DFT results

LiSr2Al(CN2)4 (C2/c); r²SCAN; effective hole mass parallel to b: 1.4 m_e; mh* at 3° from [10−1]: 2.5 m_e; mh* at 3° from [101]: 5.2 m_e